Computed values

DFT (r2SCAN) gives Tl2VF6 (Fm-3m) (+1.6% uniaxial strain along [111]) a spin polarisation near the Fermi level of 100 % and a uniaxial stress, positive in tension of 0.226 GPa.
DFT (PBEsol) gives PdRuF6 (R-3) (+0.5% biaxial strain in the (0001) plane) (remark: doubtful: a missing or small moment may come from starting with too little spin, or none) a spin polarisation near the Fermi level of 14.91 %.
r2SCAN+D3(BJ) gives TaMoS3Te (P3m1) (+1% biaxial strain in the (0001) plane) a spin polarisation near the Fermi level of -29.32 %, a largest spin moment on one atom of 0.358 μB, an energy relative to the unstrained cell of 2.352 meV/atom and a mean in-plane stress, positive in tension of 1.893 GPa.
DFT (r2SCAN) gives CaCuF6 (R-3) (+1.6% biaxial strain in the (0001) plane, other dimensions held) a spin polarisation near the Fermi level of 100 %, a largest spin moment on one atom of 0.656 μB, an energy relative to the unstrained cell of 1.126 meV/atom and a mean in-plane stress, positive in tension of 0.677 GPa.
DFT (PBEsol) gives Fe2Ni (Fd-3m) a spin polarisation near the Fermi level of -27.22 % and a largest spin moment on one atom of 2.022 μB.
r2SCAN+rVV10 gives CoCuAu8 (Cmmm) (remark: not the ground state) a spin polarisation near the Fermi level of -0.85 % and a largest spin moment on one atom of 1.946 μB.
DFT (PBEsol) predicts that TiPdTe4 (P-3m1) (on the lattice of PtPdTe4) has a spin polarisation near the Fermi level of 44.48 %, a largest spin moment on one atom of 0.396 μB, a resistivity times mean free path, ρλ (mean over directions) of 26.38 10⁻¹⁶ Ω m², a resistivity times mean free path, ρλ (in the basal plane) of 20.41 10⁻¹⁶ Ω m² and a resistivity times mean free path, ρλ (along c) of 63.62 10⁻¹⁶ Ω m².
r2SCAN+rVV10 predicts that NbReSeTe3 (P3m1) has a spin polarisation near the Fermi level of -11.31 %.